First-principles data

Fr3UBr6 (P21/c) by r2SCAN+U -> shortest U–Br distance 2.92 Å, shortest Fr–Br distance 3.61 Å
NpO6Pa2 (P-3m1, no. 164) by DFT (r2SCAN) -> shortest Pa–O distance 2.20 Å, shortest Np–O distance 2.43 Å
Cs2Np2PaS6 (C2/m, no. 12) by r2SCAN+rVV10 -> shortest Pa–S distance 2.74 Å, shortest Np–S distance 2.81 Å, shortest Cs–S distance 3.51 Å
C2CoSc (Amm2, no. 38) by DFT (r2SCAN) -> C–C nearest-neighbor distance 1.37 Å, shortest Co–C distance 1.87 Å, shortest Sc–C distance 2.50 Å
Fe4IrRh (C2/m, no. 12) by DFT (r2SCAN) -> Fe–Fe nearest-neighbor distance 2.52 Å, shortest Fe–Ir distance 2.58 Å, shortest Fe–Rh distance 2.58 Å
Au2BiMg2 (P4/mbm, no. 127) by DFT (r2SCAN) -> shortest Mg–Au distance 2.84 Å, shortest Au–Bi distance 3.08 Å
B3CaW (P21/m, no. 11) by DFT (r2SCAN) -> B–B nearest-neighbor distance 1.74 Å, shortest W–B distance 2.29 Å, shortest Ca–B distance 2.62 Å
NbP2Rh (Pnma, no. 62) by DFT (r2SCAN) -> shortest Rh–P distance 2.32 Å, shortest Nb–P distance 2.53 Å
NiRuY2 (P4/mmm, no. 123) by DFT (r2SCAN) -> shortest Y–Ni distance 2.93 Å, shortest Y–Ru distance 2.93 Å
F10Mn3Rb4 (I4/mmm, no. 139) by r2SCAN+U -> shortest Mn–F distance 2.10 Å, shortest Rb–F distance 2.78 Å
GaTe2Y3 (Immm, no. 71) by r2SCAN+rVV10 -> shortest Y–Ga distance 2.89 Å, shortest Y–Te distance 3.05 Å
Ag2Sn (C2/m, no. 12) by DFT (r2SCAN) -> shortest Ag–Sn distance 2.92 Å, Ag–Ag nearest-neighbor distance 2.95 Å